DFT results

Crystal & Space group & Theory & ε$_{STH}$ − ε$_{VBM}$ [eV] & Hole self-trapping energy [eV] \\
\hline
Ba2CuO2I & P21/m & r2SCAN meta-GGA & 1.16 & 0.52 \\
Zr$_3$SiO$_8$ & I$\bar{4}$2m & r2SCAN meta-GGA & 1.40 & 0.48 \\
stenonite (Sr$_2$Al(CO$_3$)F$_5$) & - & r2SCAN meta-GGA & 2.83 & 1.223 \\
Zn$_2$SiO$_4$ phase II & - & r2SCAN+rVV10 & 1.50 & 0.45 \\
orthorhombic MgSiN$_2$ & - & r2SCAN+rVV10 & 0.72 & 0.11 \\
cubic double perovskite Ba$_2$ScTaO$_6$ & - & r2SCAN meta-GGA & 1.26 & 0.332 \\
Mg$_2$TaN$_3$ & Cmc2$_1$ & r2SCAN+rVV10 & 0.58 & 0.08 \\